CdHgTe2 (P-4m2, no. 115)
functional: Stillinger-Weber (force field)
average volume per atom: 34 Å3/atom

Mg2TeSe (P-4m2, no. 115)
functional: DFT-PBEsol
low-frequency dielectric constant: 8

CaHfSi2 (Amm2)
functional: DFT (LDA)
incompressibility: 105 GPa

SnPtS4 (C2/m), sheet, 2 layers
functional: PBE+D3(BJ)
computed bandgap: 1.3 eV

ZrTiSi4 (Pmmn), (010) surface, 7.2 Å film
functional: DFT (LDA)
average nearest-neighbour interatomic distance: 2.465 Å
slab thickness between the outermost nuclei: 5.834 Å
minimum nearest-neighbour distance: 2.340 Å

Ga4AlP4As (Imm2, no. 44)
functional: DFT-PBEsol
E_f: -0.4 eV per atom

Hf4ZrSe10 (C2/m, no. 12)
functional: r²SCAN+rVV10
computed bandgap: 0.7 eV

ε-AuSn2, (100) surface, film 7.1 angstroms in thickness
functional: DFT (LDA)
electronic density of states near the Fermi level (within about 0.2 eV): 0.460 states/eV per atom

PtNiSi (F-43m, no. 216), (110) surface, film 3.9 angstroms in thickness
functional: DFT-PBE
electronic density of states near the Fermi level (within about 0.2 eV): 0.574 states/eV per atom

HfTiS4 (Cmmm, no. 65)
functional: DFT-r2SCAN
average volume per atom: 21 Å3/atom

AuAg3 (P63/mmc, no. 194), (0001) surface, film 4.7 angstroms in thickness
functional: DFT-PBEsol
surface energy γ: 1.0 J/m^2

Ga5As3Sb2 (Cm), neutral As vacancy (site 1 of 3), 30-atom cell, from the pure elements
functional: DFT-r2SCAN
E_f: 3.5 eV

diamond-cubic Ge, (110) surface, hydrogen-terminated film, 8.0 Å thick
functional: BLYP
E_vac − E_CBM: 3.4 eV

TiNbAlC (P63mc, no. 186), (11-20) surface, film 4.6 angstroms in thickness
functional: DFT-r2SCAN
remark: doubtful: it includes the strain energy of another functional's geometry
surface energy γ: 2.6 J/m^2

L10 NiPt (P4/mmm), (110) surface, 7.7 Å film
functional: DFT-PBE
average nearest-neighbour interatomic distance: 2.593 Å
slab thickness between the outermost nuclei: 5.699 Å
minimum nearest-neighbour distance: 2.579 Å

CrTe, (10-10)-oriented film, thickness ≈ 10 Å
functional: DFT-HSE06
net magnetic moment μ: 2.0 μB/atom